DFT results

r2SCAN gives trigonal LiVAlH6 [P-31c, No. 163] a ΔEf of -0.2 eV atom⁻¹.

rev-vdW-DF2 predicts that triclinic Se8IBr [P1, No. 1] has a ΔEf of 0.1 eV atom⁻¹.